SnMgO₂ (Ama2) by DFT-HSE06 => volume 17 Å³ per atom
Os₂WMo₃Te₈ (P1) by DFT-HSE06 => mean distance from W to its 9 nearest neighbours 2.730 Å